First-principles data

Task: estimate the PBEsol result for tetragonal (P42/nmc) Hf0.5Zr0.5O2 with In on 12.5% of the cation sites and Ta on 12.5% of the cation sites (stress-free, one quasi-random Hf12Zr12In4Ta4O64 cell) (remark: not checked against measurements).
Answer: shortest edge length of the pseudo-cubic unit cell 5.061 Å, intermediate edge length of the pseudocubic cell 5.075 Å and largest pseudocubic lattice parameter 5.213 Å

Q: What does r²SCAN+rVV10 give for monoclinic (P21/c) HfO2 with Gd on 12.5% of the cation sites, Ce on 6.25% of the cation sites and compensating vacancies on 3.12% of the O sites (stress-free, one quasi-random Hf26Gd4Ce2O62 cell) (remark: not checked against measurements)?
A: The shortest edge length of the pseudo-cubic unit cell is 5.192 Å, the intermediate edge length of the pseudocubic cell is 5.203 Å and the largest pseudocubic lattice parameter is 5.362 Å.

Q: What does LDA give for monoclinic P21/c HfO2 doped with 9.38% Ce on the cation sites (cell and ions relaxed to zero stress, single Hf29Ce3O64 SQS cell)?
A: The shortest edge length of the pseudo-cubic unit cell is 5.098 Å, the intermediate edge length of the pseudocubic cell is 5.172 Å and the largest pseudocubic lattice parameter is 5.252 Å.

Q: What does PBEsol give for antipolar orthorhombic (Pbca) HfO2 with Zr on 75% of the cation sites (stress-free, one quasi-random Zr24Hf8O64 cell)?
A: The shortest edge length of the pseudo-cubic unit cell is 5.014 Å, the intermediate edge length of the pseudocubic cell is 5.065 Å and the largest pseudocubic lattice parameter is 5.241 Å.

Q: What does r²SCAN+rVV10 give for antipolar orthorhombic (Pbca) ZrO2 with Cd on 9.38% of the cation sites and compensating vacancies on 4.69% of the O sites (stress-free, one quasi-random Zr29Cd3O61 cell) (remark: not checked against measurements)?
A: The shortest edge length of the pseudo-cubic unit cell is 5.063 Å, the intermediate edge length of the pseudocubic cell is 5.132 Å and the largest pseudocubic lattice parameter is 5.217 Å.

Task: estimate the r²SCAN result for (Y, Ta)-codoped t-HfO2 (P42/nmc) with dopants on 3.12% and 3.12% of cation sites, respectively (cell and ions relaxed to zero stress, single Hf30YTaO64 SQS cell) (remark: not checked against measurements; the tetragonal cell has distorted in this method).
Answer: shortest edge length of the pseudo-cubic unit cell 5.071 Å, intermediate edge length of the pseudocubic cell 5.078 Å and largest pseudocubic lattice parameter 5.212 Å

Task: estimate the PBEsol result for t-ZrO2:Sb (P42/nmc) with 18.8% Sb on the cation sublattice and 4.69% charge-compensating V_O on the O sublattice (cell and ions relaxed to zero stress, single Zr26Sb6O61 SQS cell) (remark: not checked against measurements; the tetragonal cell is distorted, and is tetragonal only on average).
Answer: shortest edge length of the pseudo-cubic unit cell 5.128 Å, intermediate edge length of the pseudocubic cell 5.135 Å and largest pseudocubic lattice parameter 5.223 Å

Task: estimate the r²SCAN result for t-ZrO2:Sc (P42/nmc) with 12.5% Sc on the cation sublattice and 3.12% charge-compensating V_O on the O sublattice (cell and ions relaxed to zero stress, single Zr28Sc4O62 SQS cell) (remark: not checked against measurements).
Answer: shortest edge length of the pseudo-cubic unit cell 5.089 Å, intermediate edge length of the pseudocubic cell 5.091 Å and largest pseudocubic lattice parameter 5.174 Å

Q: What does r²SCAN+rVV10 give for gallium-doped Hf0.5Zr0.5O2 in the polar Pca2_1 phase, Ga on 6.25% of cation sites with compensating V_O on 1.56% of O sites (in-plane cell vectors of the polar phase's (001) plane scaled by +2% biaxial strain, own orientation of lowest energy, one special quasi-random Hf15Zr15Ga2O63 cell) (remark: not checked against measurements)?
A: The shortest edge length of the pseudo-cubic unit cell is 4.971 Å, the intermediate edge length of the pseudocubic cell is 5.127 Å and the largest pseudocubic lattice parameter is 5.348 Å.

Task: estimate the r²SCAN result for antipolar orthorhombic (Pbca) ZrO2 with Y on 6.25% of the cation sites and compensating vacancies on 1.56% of the O sites (clamped to the polar phase's (111) plane at -2% biaxial strain, in its own lowest orientation, one quasi-random Zr30Y2O63 cell) (remark: not checked against measurements).
Answer: shortest edge length of the pseudo-cubic unit cell 5.028 Å, intermediate edge length of the pseudocubic cell 5.093 Å and largest pseudocubic lattice parameter 5.244 Å

Task: estimate the r²SCAN result for tetragonal (P42/nmc) Hf0.5Zr0.5O2 with Y on 6.25% of the cation sites and Ta on 6.25% of the cation sites (clamped to the polar phase's (001) plane at -2% biaxial strain, in its own lowest orientation, one quasi-random Hf14Zr14Y2Ta2O64 cell) (remark: not checked against measurements; the tetragonal cell is distorted, and is tetragonal only on average).
Answer: shortest edge length of the pseudo-cubic unit cell 4.960 Å, intermediate edge length of the pseudocubic cell 5.167 Å and largest pseudocubic lattice parameter 5.314 Å

Q: What does LDA give for antipolar orthorhombic (Pbca) Hf0.5Zr0.5O2 doped with 12.5 cat.% Ga, charge-compensated by oxygen vacancies on 3.12% of the O sites (cell and ions relaxed to zero stress, single Hf14Zr14Ga4O62 SQS cell) (remark: not checked against measurements)?
A: The shortest edge length of the pseudo-cubic unit cell is 4.954 Å, the intermediate edge length of the pseudocubic cell is 5.001 Å and the largest pseudocubic lattice parameter is 5.150 Å.

Task: estimate the PBEsol result for Hf0.5Zr0.5O2 with the monoclinic P21/c structure, Sr acceptors on 3.12% of the cation sublattice, O-site vacancies (1.56%) providing charge compensation (in-plane cell vectors of the polar phase's (111) plane scaled by 0% biaxial strain, own orientation of lowest energy, one special quasi-random Zr16Hf15SrO63 cell) (remark: not checked against measurements; the monoclinic phase is strongly distorted).
Answer: shortest edge length of the pseudo-cubic unit cell 5.079 Å, intermediate edge length of the pseudocubic cell 5.174 Å and largest pseudocubic lattice parameter 5.403 Å

Task: estimate the r²SCAN result for monoclinic P21/c HfO2 doped with 6.25% Te on the cation sites (cell and ions relaxed to zero stress, single Hf30Te2O64 SQS cell) (remark: not checked against measurements).
Answer: shortest edge length of the pseudo-cubic unit cell 5.137 Å, intermediate edge length of the pseudocubic cell 5.186 Å and largest pseudocubic lattice parameter 5.328 Å

Q: What does r²SCAN+rVV10 give for t-Hf0.5Zr0.5O2:Gd (P42/nmc) with 12.5% Gd on the cation sublattice and 3.12% charge-compensating V_O on the O sublattice (cell and ions relaxed to zero stress, single Hf14Zr14Gd4O62 SQS cell) (remark: not checked against measurements; the tetragonal cell is distorted, and is tetragonal only on average; nearer to cubic than to tetragonal)?
A: The shortest edge length of the pseudo-cubic unit cell is 5.125 Å, the intermediate edge length of the pseudocubic cell is 5.136 Å and the largest pseudocubic lattice parameter is 5.140 Å.

Q: What does r²SCAN give for Al,Ta co-doped antipolar orthorhombic Pbca ZrO2 with 12.5% Al and 12.5% Ta on the cation sites (cell and ions relaxed to zero stress, single Zr24Al4Ta4O64 SQS cell) (remark: not checked against measurements)?
A: The shortest edge length of the pseudo-cubic unit cell is 4.973 Å, the intermediate edge length of the pseudocubic cell is 5.054 Å and the largest pseudocubic lattice parameter is 5.209 Å.

Task: estimate the PBEsol result for Pbcn-HfO2 containing 3.12 at.% Gd (cation basis) and 1.56 at.% F (anion basis) (cell and ions relaxed to zero stress, single Hf31GdO63F SQS cell) (remark: not checked against measurements).
Answer: shortest edge length of the pseudo-cubic unit cell 4.926 Å, intermediate edge length of the pseudocubic cell 5.208 Å and largest pseudocubic lattice parameter 5.717 Å

Q: What does PBEsol give for monoclinic P21/c ZrO2 doped with 6.25% Ce on the cation sites (cell and ions relaxed to zero stress, single Zr30Ce2O64 SQS cell)?
A: The shortest edge length of the pseudo-cubic unit cell is 5.158 Å, the intermediate edge length of the pseudocubic cell is 5.227 Å and the largest pseudocubic lattice parameter is 5.323 Å.

Task: estimate the HSE06 result for vacancy-compensated monoclinic P21/c ZrO2 (12.5 cation% Y, 3.12% of O sites vacant) with the dopants in successively filled adjacent cation layers perpendicular to [010] of the polar phase (supercell of Zr28Y4O62, σij = 0 for all components) (remark: not checked against measurements).
Answer: shortest edge length of the pseudo-cubic unit cell 5.196 Å, intermediate edge length of the pseudocubic cell 5.224 Å and largest pseudocubic lattice parameter 5.331 Å

Task: estimate the r²SCAN+rVV10 result for antipolar o-HfO2 (Pbca) with Ti substituted at 12.5% of the cation sites (cell and ions relaxed to zero stress, single Hf28Ti4O64 SQS cell) (remark: not checked against measurements).
Answer: shortest edge length of the pseudo-cubic unit cell 4.953 Å, intermediate edge length of the pseudocubic cell 5.019 Å and largest pseudocubic lattice parameter 5.187 Å

Task: estimate the PBEsol result for monoclinic (P21/c) ZrO2 with N on 3.12% of the anion sites and H on 3.12% of the anion sites (supercell of Zr32O60N2H2, σij = 0 for all components) (remark: not checked against measurements).
Answer: shortest edge length of the pseudo-cubic unit cell 5.140 Å, intermediate edge length of the pseudocubic cell 5.201 Å and largest pseudocubic lattice parameter 5.303 Å

Q: What does r²SCAN give for Hf0.5Zr0.5O2 with the monoclinic P21/c structure, Gd acceptors on 18.8% of the cation sublattice, O-site vacancies (4.69%) providing charge compensation (cell and ions relaxed to zero stress, single Hf13Zr13Gd6O61 SQS cell) (remark: not checked against measurements)?
A: The shortest edge length of the pseudo-cubic unit cell is 5.217 Å, the intermediate edge length of the pseudocubic cell is 5.239 Å and the largest pseudocubic lattice parameter is 5.361 Å.

Task: estimate the r²SCAN result for silicon-doped tetragonal-phase ZrO2 (P42/nmc), doping level 12.5% of cation sites (cell and ions relaxed to zero stress, single Zr28Si4O64 SQS cell) (remark: not checked against measurements; the tetragonal cell is distorted, and is tetragonal only on average).
Answer: shortest edge length of the pseudo-cubic unit cell 5.049 Å, intermediate edge length of the pseudocubic cell 5.059 Å and largest pseudocubic lattice parameter 5.268 Å

Q: What does LDA give for ZrO2 with the monoclinic P21/c structure, Ba acceptors on 6.25% of the cation sublattice, O-site vacancies (3.12%) providing charge compensation (in-plane cell vectors of the polar phase's (111) plane scaled by +2% biaxial strain, own orientation of lowest energy, one special quasi-random Zr30Ba2O62 cell) (remark: not checked against measurements)?
A: The shortest edge length of the pseudo-cubic unit cell is 4.946 Å, the intermediate edge length of the pseudocubic cell is 5.126 Å and the largest pseudocubic lattice parameter is 5.318 Å.